Computed values

cubic K2LiAlF6 (Fm-3m, cubic) by DFT-r2SCAN => shear modulus 31.8 GPa, Young's modulus 81 GPa
Li2O (Fm-3m, cubic) by DFT-PBE => shear modulus 68 GPa, Young's modulus 159 GPa [experiment: Young's modulus = 140 GPa (ceramic)]